{"formula": "diamond cubic silicon", "case": "substitutional selenium paired with the vacancy (Se_Si–V_Si), charge -1, spin 1/2, about Cs symmetry, nucleus: Si with 4 Si at 2.36 to 2.38 Å, 6.22 Å from the atom with the most spin, mean of 2 alike", "xc": "HSE06", "remark": "sensitive to the k-mesh; rough, as it's sensitive to the k-mesh; the isotropic part lacks core polarization", "isotropic hyperfine interaction with the ²⁹Si nucleus [MHz]": -13.7, "²⁹Si dipolar hyperfine coupling T (A∥ = a_iso + 2T) [MHz]": -1.88}